First-principles data

BaAu2GeSn [P4/nmm], neutral Ba self-interstitial, 30-atom simulation cell | HSE06 | D(E) averaged from about 0.4 eV below to about 0.4 eV above E_F: 0.325 states/eV per atom